1. a single Cu adatom on one layer of pseudomorphic Nb on Mo(110): r²SCAN+rVV10 (remark: this method missed its lab check on metal adatoms; the added element's arrangement is assumed) adsorption energy from the free atom (negative if bound) -3.812 eV
2. one Mo atom coadsorbed with 0.25 monolayer of C on Cu(100): RPBE (remark: the same calculation in r2SCAN+rVV10 missed its lab check on metal adatoms; the adatom is metastable, as it's lower once it enters or rearranges the surface; the added element's arrangement is assumed) adsorption energy from the free atom (negative if bound) -3.244 eV
3. single Cu adatom on Ru(0001) with Ir in a quarter of its top layer: r²SCAN+rVV10 (remark: this method missed its lab check on metal adatoms; the program warned about an electronic state; the added element's arrangement is assumed) adsorption energy from the free atom (negative if bound) -3.638 eV
4. a single Mo adatom on Ta(110) with Pb in a quarter of its top layer: r²SCAN+rVV10 (remark: this method missed its lab check on metal adatoms; the adatom is metastable, as it's lower once it enters or rearranges the surface; the added element's arrangement is assumed) adsorption energy from the free atom (negative if bound) -3.922 eV
5. a single Ir adatom on W(110): DFT (PBEsol) (remark: the same calculation in r2SCAN+rVV10 missed its lab check on metal adatoms) adsorption energy from the free atom (negative if bound) -8.526 eV